Computed values

a-Al2O3 at 7.2 OH nm⁻² with surface-bound O-Mo(PhEt)(PhEt·H)* from the bis(ethylbenzene)molybdenum + O-H* step that moves H onto a PhEt ring, reaction Mo(PhEt)(PhEt·H)* + H2 → Mo(PhEt·H)(H2)* + PhEt, 2.22 nm² periodic slab model by ωB97M-V//r2SCAN+rVV10 (remark: not checked against measurements; one patch of a glass that a learned potential made; the slab has a lower form) → reaction energy from the separated reactants to the separated products 2.27 eV
bare amorphous HfO2, reaction [C4H9S]* + Hf(NMe2)4 → NMe2* + [C4H9S]Hf(NMe2)3 (Hf(NMe2)4 = tetrakis(dimethylamido)hafnium) at a full inhibitor layer of butanethiol (bound by BuSH → C4H9S* + H*; 0.8 per nm²), 1.19 nm² cell by optB88-vdW//r2SCAN+rVV10 (remark: not checked against measurements; one patch of a glass that a learned potential made) → reaction energy from the separated reactants to the separated products 0.24 eV
Si0.5Ge0.5(100)-(2×1) with the dangling bond of each dimer atom saturated by one H, B2H6 adsorbed, 1.22 nm² periodic slab model by ωB97M-V//r2SCAN+rVV10 (remark: not checked against measurements; one random arrangement of the alloy) → E_ads of the molecule (negative = bound) -0.27 eV
amorphous SiO2 with 4.1×10¹⁴ OH/cm², bis(ethylcyclopentadienyl)ruthenium adsorbed on a full inhibitor layer of octylphosphonic acid (bound by OctPO3H2 + OH* → PC8H18O3* + H2O; 4.1 per nm²), less one molecule per cell,, 1.45 nm² periodic slab model by rev-vdW-DF2//r2SCAN+rVV10 (remark: not checked against measurements; one patch of a glass that a learned potential made; the reference layer relaxed to a lower form; the slab has a lower form) → E_ads of the molecule (negative = bound) -0.69 eV